DFT results

Y2CoF8 (C2/m), (111) surface, ending in 2 F over F by r2SCAN+U -> empty surface states below conduction bottom 0.13 eV, tensile surface stress averaged over directions 1.4 N/m
monoclinic Ti₂CsCl₇ (No. 11), (001) surface, Cs (out of CsCl₃) termination above 3 Cl (out of CsCl₃) and Ti₂Cl by r2SCAN+U+rVV10 -> empty surface states below conduction bottom 0.21 eV, tensile surface stress averaged over directions -0.1 N/m
α-NbBiO₄, (010) surface, half a plane of Bi termination above O by r²SCAN -> empty surface states below conduction bottom 0.11 eV, tensile surface stress averaged over directions -0.4 N/m
monoclinic CuNaF₃ (No. 14), (010) surface, F termination above F and Na by r²SCAN -> empty surface states below conduction bottom 0.46 eV, tensile surface stress averaged over directions 1.1 N/m
orthorhombic NiFeO₅P (No. 62), (010) surface, half a plane of Ni termination above O by r2SCAN+U -> empty surface states below conduction bottom 0.20 eV, tensile surface stress averaged over directions 1.3 N/m
monoclinic CuAs₂ (No. 14), (101̄) surface, Cu termination above As by r²SCAN -> empty surface states below conduction bottom 0.29 eV, tensile surface stress averaged over directions -0.1 N/m
α-MnSrO₃ (No. 194), (101̄0) surface, half a plane of Sr₂O₂ termination above 2 O by r2SCAN+U -> empty surface states below conduction bottom 0.31 eV, tensile surface stress averaged over directions 0.1 N/m
monoclinic Ni₂Ge₃O₈ (No. 12), (100) surface, Ni termination above 2 O by r2SCAN+U -> empty surface states below conduction bottom 0.25 eV, tensile surface stress averaged over directions -1.3 N/m
chalcopyrite AlGaAs₂, (102) surface, AlGaAs2 termination above AlGaAs2 by r²SCAN -> empty surface states below conduction bottom 0.55 eV, tensile surface stress averaged over directions 0.6 N/m
Ca2Ge (Pnma), (001) surface, ending in Ca over Ge by r²SCAN -> empty surface states below conduction bottom 0.28 eV, tensile surface stress averaged over directions -0.2 N/m
Cd2Ge2AsP3 (C2), (001) surface, ending in half a plane of As over Cd by r²SCAN -> empty surface states below conduction bottom 0.18 eV, tensile surface stress averaged over directions 2.4 N/m
triclinic SrZnCrP₂O₈ (No. 2), (011̄) surface, 2 O termination above O and Cr by r2SCAN+U -> empty surface states below conduction bottom 0.12 eV, tensile surface stress averaged over directions 2.2 N/m
Ge2SeS (P21/m), (101) surface, ending in Ge over Ge by r2SCAN+rVV10 -> empty surface states below conduction bottom 0.12 eV, tensile surface stress averaged over directions 0.6 N/m
Ca2SbF (Cmce), (110) surface, ending in Sb over Ca by r2SCAN+rVV10 -> empty surface states below conduction bottom 0.12 eV, tensile surface stress averaged over directions 0.1 N/m
orthorhombic TaCuS₃ (No. 62), (101) surface, Cu termination above S by r²SCAN -> empty surface states below conduction bottom 0.34 eV, tensile surface stress averaged over directions 0.0 N/m
cubic Ir₂ZnS₄ (No. 227), (111) surface, half a plane of Ir termination above Zn by r²SCAN -> empty surface states below conduction bottom 1.08 eV, tensile surface stress averaged over directions -0.7 N/m
Cu3VTe3Se (R3m), (11-20) surface, ending in half a plane of Cu2Te2 over CuVTeSe by r²SCAN -> empty surface states below conduction bottom 0.11 eV, tensile surface stress averaged over directions 0.1 N/m
tetragonal BeZnSe₂ (No. 115), (001) surface, half a plane of Zn termination above Se by r²SCAN -> empty surface states below conduction bottom 0.22 eV, tensile surface stress averaged over directions -0.5 N/m
NaMgAs (P4/nmm), (101) surface, ending in Na over Mg by r²SCAN -> empty surface states below conduction bottom 0.12 eV, tensile surface stress averaged over directions 0.5 N/m
triclinic SrCoC₂O₆ (No. 2), (11̄1) surface, O termination above O and SrCoC₂O₂ by r2SCAN+U -> empty surface states below conduction bottom 0.33 eV, tensile surface stress averaged over directions 1.1 N/m
Al₂MnO₄ spinel (No. 227), (110) surface, half a plane of Al termination above O by r2SCAN+U -> empty surface states below conduction bottom 1.15 eV, tensile surface stress averaged over directions 1.4 N/m
gamma-B, (001) surface, B termination above B and 3 B by r²SCAN -> empty surface states below conduction bottom 0.81 eV, tensile surface stress averaged over directions -2.2 N/m
Sr5Ge2N6 (C2/c), (110) surface, ending in N over Sr, GeN, Sr, N and Sr by r²SCAN -> empty surface states below conduction bottom 0.66 eV, tensile surface stress averaged over directions -0.3 N/m
double perovskite OsFeCa₂O₆, (101̄) surface, half a plane of O termination above half a plane of O, O, Ca₂FeOs, O, 2 O, 2 O and O by r2SCAN+U -> empty surface states below conduction bottom 0.44 eV, tensile surface stress averaged over directions 0.5 N/m